formula; case; theory; remark; result
CH3OH* decomposition into CH3* and OH* on the Ir(111) surface carrying 3.1 acac groups per nm²; 1.61 nm² cell, acac: acetylacetonate; optB88-vdW//rev-vdW-DF2; "the same calculation in rev-vdW-DF2 missed its lab check on clean surfaces' barriers; the layer has a lower arrangement that the search missed; the search may have missed a lower arrangement of the layer; only an estimate, as no saddle converged"; "intrinsic activation energy of the surface step, from the adsorbed reactant 1.69 eV; apparent activation energy relative to the gas-phase reactant 1.18 eV"
conversion of adsorbed [CH3][N]1[Si]2[N]([CH3])[C]12[CH3] into adsorbed cyclo[C(CH3)N(CH3)SiN(CH3)] on Ru(10-11); -; RPBE//rev-vdW-DF2; "a bond is so stretched that an adsorbate may be little more than its pieces; further bonds break past the saddle"; intrinsic activation energy of the surface step, from the adsorbed reactant 0.16 eV